Calculated properties

With r2SCAN+rVV10, we obtain for the reaction Ge-S + NH3 → Ge-NH2 + H-S of one molecule with one Ge-S bond in amorphous GeS2 (at one 2.42 Å bond picked for a low product, with the attacked Ge bonded to 2 S, and the leaving S to 2 Ge at an angle of 89° to the bond, in the product) (remark: a learned potential made the glass; other bonds change too; the search may have missed a lower form) a separation between the Ge under attack and the departing S of 4.26 Å, a distance from the molecule-derived N to the attacked Ge site of 2.04 Å, an internuclear distance r from the transferred H to the N of the attacking molecule of 4.23 Å and a distance between the leaving S and the transferred H of 1.35 Å.